Computed values

formula	case	method	average Ni 2p3/2 screening shift [eV]
orthorhombic dinickel silicide	element: Ni	r2SCAN	-0.07